Calculated properties

cubic copper (space group Fm3̄m, No. 225), atomic Cl adsorbate on the (111)-oriented surface, stepped (557) face without reconstruction, close-packed A ledges with square microfacets, 12.4 Å terrace width, one Cl adatom per 7.6 Å of ledge, sitting in an hcp hollow halfway across the terrace and binding 3 terrace Cu atoms by GGA-PBEsol (remark: not checked against measurements) → energy relative to the most stable terrace site 0.04 eV
cubic rhodium (space group Fm3̄m, No. 225), atomic O adsorbate on the (111)-oriented surface, vicinal (332) face without reconstruction, 12.3 Å terraces separated by close-packed B ledges (triangular microfacets), one O per 8.0 Å of ledge, occupying an hcp hollow at the centre of the terrace and bonding to 3 terrace Rh by r2SCAN+rVV10 on rescaled PBEsol geometries (remark: not checked against measurements; run without spin, though the metal is nearly magnetic) → energy relative to the most stable terrace site 0.06 eV